DFT results

formula; symmetry; case; theory; remark; result
ordered Ta0.5Nb0.5; -; (100)-oriented slab, approximately 10 Å thick, {100} in cubic notation, with hafnium replacing the outermost niobium; PBE+rVV10L; doubtful; density of states within about 0.2 eV of the Fermi level 0.954 states/eV per atom
monoclinic In2Al3B3N8; Pm, monoclinic; -; PBEsol; -; "highest zone-centre vibration of the computed cell 1095 cm⁻¹; hole mass (harmonic mean over directions) 0.605 m_e"
chromium diboride; -; (11-20)-oriented slab, ~7 Å thick; LDA; -; "density of states within about 0.2 eV of the Fermi level 0.688 states/eV per atom; spin polarisation near the Fermi level -3.99 %; largest spin moment on one atom 0.337 μB"
CoPtSi4; P4/mmm; (101) surface, 9.6 Å film; PBE; -; density of states within about 0.2 eV of the Fermi level 0.217 states/eV per atom
tetragonal Pt5CdAs; P4/mmm, tetragonal; substitutional Si on the As site, site fraction 1/4; PET-OMAD-S (machine-learned potential); -; substitution energy -1.5 eV
hexagonal HfWN2; P-6m2, hexagonal; -; PBE; -; bulk modulus 294 GPa
trigonal HfTa2O6; P-3m1, trigonal; -; PBE; -; formation energy -2.7 eV per atom
tetragonal ordered Ge0.5Si0.5O2; I41md, tetragonal; -; r²SCAN; -; "density 5.324 g/cm³; mean distance to the nearest neighbour 1.785 Å; lattice constant a 6.082 Å; lattice constant c 5.556 Å; mean distance from Ge to its 6 nearest neighbours 1.872 Å"